Computed values

Q: What does rMS-RPBEl give for ZrTi2Ir2RhIn3 (Amm2) (remark: doubtful: the average over energy may be far from the value at the Fermi level itself, and can even change the other way)?
A: The density of states within about 0.4 eV of the Fermi energy is 0.491 states/eV per atom.

Task: estimate the r²SCAN+D3(BJ) result for Ag incorporated on the Sn sublattice (AgSn) (10-fold site) in Pt2Sn3 (P63/mmc) (dopant: Ag, 16.7%).
Answer: density of states within about 0.4 eV of the Fermi energy 0.320 states/eV per atom